First-principles data

r2SCAN+rVV10 run on tin disulfide (SnS2) (No. 164), 1T polytype, uniaxial tension along [10-10], all other stress components relaxed finished: Young's modulus E in the linear elastic regime = 123 GPa
r2SCAN meta-GGA run on AlP (F-43m), in tension along [110], other stresses relaxed finished: Young's modulus E in the linear elastic regime = 137 GPa